DFT results

With PBE0, we obtain for CsGeB3O7 (Pna21) a theoretical VBM–CBM gap of 7.4 eV. As measured, it has a band gap of 5.76 eV.